Computed values

r2SCAN run on orthorhombic calcium cerium sulfide Ca₂CeS₄ [Pbam, No. 55] finished: b-axis hole effective mass = 1.5 m₀, hole eff. mass (a direction) = 1.8 m₀, hole effective mass along the c axis = 2.4 m₀